First-principles data

α-cristobalite SiO2(101) with 4.9 Cl per nm², bis(cyclopentadienyl)ruthenium adsorbed, 1.63 nm² cell by rev-vdW-DF2//r2SCAN+rVV10 (remark: not checked against measurements) → non-dissociative adsorption energy (negative if bound) -0.42 eV
TiN(111), with a full layer of O in the places of the next N, and H on one O in three, carrying the product of Ru(chd)(CO)3 → Ru(chd)(CO)2* + CO, H2 adsorbed, 0.93 nm² supercell by RPBE//r2SCAN+rVV10 (remark: not checked against measurements) → non-dissociative adsorption energy (negative if bound) 0.00 eV
W (110), bare, bis(tert-butylimido)bis(dimethylamido)molybdenum adsorbed on a full inhibitor layer of aniline (bound by aniline → C6H6N* + ½ H2; 2.7 per nm²), less one molecule per cell,, 1.48 nm² supercell by optB88-vdW//r2SCAN+rVV10 (remark: not checked against measurements) → non-dissociative adsorption energy (negative if bound) -1.36 eV
amorphous HfO2 film surface with an areal OH density of 6.7/nm², HfCl4 adsorbed on a full inhibitor layer of butyl(dimethylamino)dimethylsilane (bound by SiMe2(nBu)(NMe2) + H* → SiC6H15* + C2H7N; 2.5 per nm²), less one molecule per cell,, 1.19 nm² supercell by rev-vdW-DF2//r2SCAN+rVV10 (remark: not checked against measurements; includes a rearrangement of the surface; one patch of a glass that a learned potential made) → non-dissociative adsorption energy (negative if bound) -1.39 eV
Cu (111), bare, H2O adsorbed on a full inhibitor layer of thiophene (bound by thiophene → C4H3S* + ½ H2; 4.7 per nm²), 1.48 nm² supercell by optB88-vdW//r2SCAN+rVV10 (remark: r2SCAN+rVV10 missed its lab check on layers' densities and losses; includes a rearrangement of the surface; the reference surface relaxed to a lower form) → non-dissociative adsorption energy (negative if bound) -0.28 eV
Ru (0001), bare, (cyclopentadienyl)tris(dimethylamido)hafnium adsorbed on a full inhibitor layer of 1-octanethiol (bound by OctSH → C8H17S* + ½ H2; 5.7 per nm²), 1.57 nm² supercell by rev-vdW-DF2//r2SCAN+rVV10 (remark: not checked against measurements) → non-dissociative adsorption energy (negative if bound) -0.44 eV